Computed values

When tetragonal BeHgTe2 [I-42d, #122] is calculated with HSE06 with spin-orbit coupling where it matters, averaged at 300 K, over all directions, the average effective mass of holes with the HSE06 hybrid functional is 0.44 m_e.
We ran HSE06 with spin-orbit coupling where it matters, averaged at 300 K, over all directions on cubic CdSe4Zn3 [P-43m, #215] and found that its average effective mass of holes with the HSE06 hybrid functional is 0.72 m_e.
When tetragonal AgCuMgSiTe4 [I-4, #82] (carriers: holes) is calculated with HSE06 with spin-orbit coupling where it matters, averaged at 300 K, over all directions, the average effective mass of holes with the HSE06 hybrid functional is 0.53 m_e.
When rock-salt PbSe [Fm-3m, #225] is calculated with HSE06 with spin-orbit coupling where it matters, averaged at 300 K, over all directions, the average effective mass of holes with the HSE06 hybrid functional is 0.07 m_e. As measured, it has a hole mass of 0.34 m_e (halite).